Computed values

1. InCd6CuO8 [P-42m], substitutional Zn on the Cd site (Zn_Cd) (site 3 of 3), site fraction 1/12: DFT (PBEsol) substitution energy -0.84 eV
2. 6H-ZnS [P63mc], Rh substituting for Zn (site 2 of 3), 1 in 18: HSE06 hybrid DFT (remark: doubtful: it includes the strain energy of another functional's geometry) substitution energy 2.07 eV
3. AlY3N [Pm-3m], substitutional Si on the Al site (Si_Al), site fraction 1/8: r2SCAN+SOC substitution energy -0.01 eV
4. BaTeS3 [Pnma], Sr substituting for Ba, 1 in 8: MACE-MPA-0 (machine-learned potential) substitution energy 0.39 eV
5. MnLiPO4 [Cmcm], substitutional Fe on the Mn site (Fe_Mn), site fraction 1/4: HSE06 hybrid DFT (remark: not the ground state; doubtful: it includes the strain energy of another functional's geometry) substitution energy 0.75 eV
6. CrB-type ScSi [Cmcm], Au substituting for Sc, 1 in 14: DFT (PBEsol) substitution energy 2.26 eV
7. Cu3SbTe4 [I-42m], substitutional Zn on the Cu site (Zn_Cu) (site 2 of 2), site fraction 1/12: DFT (PBEsol) substitution energy -0.41 eV
8. TaLa2KO6 [C2/m], substitutional S on the O site (S_O) (site 1 of 4), site fraction 1/24: DFT (PBEsol) substitution energy 4.10 eV
9. TlAuS2 [P4/mbm], substitutional Co on the Au site (Co_Au), site fraction 1/8: r2SCAN meta-GGA substitution energy -0.35 eV
10. Pb4S2SeTe [Pmm2], substitutional Bi on the Te site (Bi_Te), site fraction 1/4: HSE06 hybrid DFT (remark: doubtful: it includes the strain energy of another functional's geometry) substitution energy 1.73 eV
11. Ba2Au3AgGa4 [C222], Cs substituting for Ba, 1 in 6: r2SCAN meta-GGA substitution energy 2.15 eV
12. Si2GeSn [P2/m], substitutional Al on the Si site (Al_Si) (next to 1 Ge and 3 Si), site fraction 1/16: r2SCAN+SOC substitution energy -0.38 eV